First-principles data

Within PET-OMAD-S+D3(BJ) (machine-learned potential), a sheet of Sb4SeS5 [Cm] (3 layers) is found to have an energy of cleavage of 0.60 J/m2.

A sheet of CdTeMoO6 [P-421m] (2 layers) was studied in r²SCAN+D3(BJ), where its energy of cleavage equals 0.57 J/m2.